formula; space group; system; functional; volume [Å³ per atom]
Ag4Pt3Pd; C222; -; r²SCAN; 16.1
TiHf2Se3Te3; P3m1; pressurized to 0.5 GPa; HSE06+D3(BJ); 24.5